Crystal & Case & Functional & Remark & Result \\
\hline
isolated Lu⁰–Hf⁰ atom pair & zero of energy at infinitely separated atoms, lowest electronic state obtained & scalar-relativistic ωB97M-V & not checked against measurements; lacks spin-orbit coupling, which matters here & interaction energy (1.1 Å apart) 156.2 eV; interaction energy (1.2 Å apart) 97.91 eV; interaction energy (1.3 Å apart) 62.29 eV; interaction energy (1.4 Å apart) 40.00 eV; interaction energy (1.5 Å apart) 25.68 eV; interaction energy (1.6 Å apart) 16.46 eV \\
isolated neutral Cu–Cu diatomic system & zero of energy at infinitely separated atoms, lowest electronic state obtained & scalar-relativistic MP2 & not checked against measurements; less sure, as one determinant describes the pair poorly & interaction energy (1.2 Å apart) 33.81 eV; interaction energy (1.3 Å apart) 19.71 eV \\
isolated Ga⁰–Rb⁰ atom pair & zero of energy at infinitely separated atoms, lowest electronic state obtained & scalar-relativistic CCSD(T) & not checked against measurements & interaction energy (2.6 Å apart) 0.320 eV; interaction energy (2.8 Å apart) 0.042 eV \\
an isolated pair of neutral Pd and Te atoms & lowest electronic state found, relative to the separate atoms & scalar-relativistic Hartree-Fock & not checked against measurements & interaction energy (0.8 Å apart) 673.0 eV; interaction energy (0.9 Å apart) 424.5 eV; interaction energy (1 Å apart) 274.7 eV; interaction energy (1.1 Å apart) 178.7 eV; interaction energy (1.2 Å apart) 114.6 eV; interaction energy (1.3 Å apart) 73.38 eV \\